formula & system & method & remark & change from the bulk in the spacing between cation layers 1 and 2 (counted from the surface, mean of both faces) [%] & change from the bulk in the spacing between cation layers 2 and 3 (counted from the surface, mean of both faces) [%] & change from the bulk in the spacing between cation layers 3 and 4 (counted from the surface, mean of both faces) [%] \\
\hline
isolated slab with 6 metal-atom layers built from bulk antipolar Pbca Hf$_{0.5}$Zr$_{0.5}$O$_{2}$ in the (100) orientation & indexed with a = 10.0 Å, b = 5.2 Å, c = 5.1 Å, alternating Hf/Zr layers, no adsorbates & r2SCAN+rVV10 & this method missed its lab check & -2.2 & 0.2 & -0.2 \\